An O atom (bonded to 2 In and 1 Ga; 3.48 Å from the defect) at interstitial H (charge -1; as a hydroxyl; nearest metals Zn at 2.6 Å, Zn at 2.7 Å, In at 2.7 Å, In at 2.9 Å and Zn at 3.4 Å) in non-crystalline InGaZnO₄ was studied in HSE06 on r²SCAN geometries (remark: such values missed their lab check; a learned potential made the glass; it may ionize in a larger cell; metals trap two of the electrons, and in HSE06 such forms are almost never as stable as charge +1), where its ¹⁷O C_Q equals 6.12 MHz.